Calculated properties

Crystal & Space group & Case & Functional & Remark & Electron effective mass [electron masses] \\
\hline
BiSbSeTe2 & P2_1/m, monoclinic & - & r2SCAN+rVV10 & - & 0.10 \\
Mg4SnPbO8 & F-43m & - & DFT (LDA) & - & 0.23 \\
2H-WSSe & P63mc & sheet, 2 layers & DFT (r2SCAN) & - & 0.33 \\
cadmium zinc aluminum oxide (CdZnAl4O8) & C2/m, monoclinic & - & DFT (PBE) & - & 0.30 \\
Na2NbSbO6 & R3, rhombohedral & - & DFT (r2SCAN) & doubtful & 0.82 \\
CsPbI2Cl & P4/mmm, tetragonal & - & DFT (PBE) & - & 0.19 \\
AlSe & C2/m & sheet, 5 layers & DFT (LDA) & - & 0.37 \\
Na2Se3 & Cmc21 & - & DFT (PBEsol) & - & 0.31 \\
MgCdZn2O4 & Amm2 & - & DFT (r2SCAN) & - & 0.23 \\
strontium lead titanium oxide (SrPbTi2O6) & Fm-3m, cubic & - & DFT (PBE) & doubtful & 0.63 \\
Mg3CdH6F2 & Amm2, orthorhombic & - & GLLB-SC & - & 0.63 \\
CsRbGe2Cl6 & Pm & - & DFT (PBEsol) & - & 1.17 \\
Sr2SnTiO6 & Fm-3m & - & WC & doubtful & 0.78 \\
3R-tungsten disulfide & R3m, rhombohedral & - & PBEsol+D3(BJ)-ATM+SOC & - & 0.46 \\
LaLuO3 (lanthanum lutetium oxide) & P3m1, trigonal & - & DFT (PBE) & doubtful & 1.30 \\
CsTlPb2Br6 & Pmn21 & - & DFT (PBE) & - & 0.57 \\
Cu4BrCl3 & P-43m, cubic & - & DFT (PBEsol) & - & 0.18 \\
sodium lithium bismuth sulfide (Na2LiBi3S6) & C2/m, monoclinic & - & optB88-vdW & - & 0.25 \\
Sn2Ge6S3Se5 & Pm, monoclinic & - & DFT (LDA) & - & 0.20 \\
Cd3Zn2Se4Te & Cm, monoclinic & - & DFT (PBE) & - & 0.06 \\
BN (boron nitride) & P-6m2, hexagonal & - & DFT (LDA) & - & 0.84 \\
WMoSe3Te & Pmn21 & - & rev-vdW-DF2 & doubtful & 0.46 \\
Cs-K-Ag-Bi compound Cs3KAg2Bi2 & Pm, monoclinic & - & DFT (PBE) & - & 0.18 \\
Hf2ZnHgO6 & R3 & - & DFT (PBEsol) & - & 0.35 \\
Ba6SiGeI4 & Fdd2, orthorhombic & - & DFT (PBE) & doubtful: the gap is so narrow that the bands may be inverted & 0.42 \\
CdHgGa2Al2Te8 & C2, monoclinic & - & DFT (PBE) & - & 0.15 \\
Sn2SiGeO8 & Pm, monoclinic & - & mBJ & - & 0.29 \\
Ba6SiGeO10 & I-42m, tetragonal & - & SCAN & doubtful & 0.60 \\
strontium hafnium titanium oxide (Sr2HfTiO6) & I4/m, tetragonal & - & DFT (PBEsol) & doubtful & 0.77 \\
Sn3GeI8 & R-3m & - & GLLB-SC & - & 0.38 \\
In2AlP2As & Cm, monoclinic & - & DFT (PBEsol) & - & 0.08 \\
cadmium magnesium zinc selenide (CdMg3Zn2Se6) & P3m1, trigonal & - & r2SCAN+D4 & - & 0.16 \\